Calculated properties

At the PBEsol level, Sr2CdPBi [P4/mmm, #123] shows an E_f of -0.63 eV/atom.
According to HSE06, YK2AsO4 [P2/m, #10] (remark: doubtful: it includes the strain energy of another functional's geometry) has an E_f of -1.92 eV/atom.
At the PBEsol level, SnGeSc4Se8 [R3m] shows an E_f of -1.21 eV/atom.
According to OFR2, Sn3Co2 [P-3m1, #164] has an E_f of 0.03 eV/atom.